Task: estimate the r²SCAN on HSE06 geometries result for Te_As-As_Ga in zinc blende GaAs (charge state 0, total spin 1/2, approximate point group C3v).
Answer: net spin magnetization summed over all As sites 0.81 electrons, net spin magnetization summed over all Ga sites 0.17 electrons and net spin magnetization summed over all Te sites 0.02 electrons